SnGe₃ in #166 was studied in AM05, where its near-Fermi-level density of states (DOS, window half-width ≈ 0.2 eV) equals 0.055 states/eV per atom.